DFT results

compound  space group  system  functional  remark  result
Al$_5$CuW$_2$  P4/mmm, no. 123  under biaxial strain of +0.8% in the (110) plane  GGA-PBE  doubtful  density of states within about 0.2 eV of the Fermi level 0.126 states/eV per atom; mean in-plane stress, positive in tension 3.069 GPa
O$_5$V$_2$  I4/mmm, no. 139  at 1.5 GPa  rSCAN  -  density of states within about 0.2 eV of the Fermi level 0.265 states/eV per atom
VCo3N  Pm-3m  +1% biaxial strain in the (001) plane  RPBE  -  density of states within about 0.2 eV of the Fermi level 1.010 states/eV per atom; spin polarisation near the Fermi level 35.56 %; largest spin moment on one atom 1.412 μB
MoNi  P4/mmm, no. 123  -  DFT-LDA  -  density of states within about 0.2 eV of the Fermi level 1.075 states/eV per atom; largest spin moment on one atom 0.000 μB